We ran HSE06 ΔSCF on r2SCAN+rVV10 geometries on a surface Ga atom (bonded to 3 N, and to F of the adsorbate; 0.1 Å below the adsorbate-free surface's top heavy atom) beside intact adsorbed BF3 on bare GaN(10-10) (coverage 1.01 per nm²) (remark: its lab check passed, but had no case like this; partly dissociated, with a bond stretched by over 18%) and found that its core-level Ga 2p3/2 binding-energy shift (relative to the substrate's own line) is 0.52 eV.
We ran HSE06 ΔSCF on r2SCAN+rVV10 geometries on a surface Ga atom (bonded to 5 O, and to N of the adsorbate; 1.6 Å below the adsorbate-free surface's top heavy atom) beside the adsorbed product of the step O-H* + ZrCp(NMe2)3 → O-Zr(C5H5)(NMe2)2* + HNMe2 on (010)-oriented β-Ga2O3 with a hydroxylated surface (terminal OH: 5.8 × 10¹⁴ cm⁻², bridging OH: 5.8 × 10¹⁴ cm⁻²) (surface coverage 0.73 nm⁻²) (remark: its lab check passed, but had no case like this; the product may have lower forms) and found that its core-level Ga 2p3/2 binding-energy shift (relative to the substrate's own line) is -0.26 eV.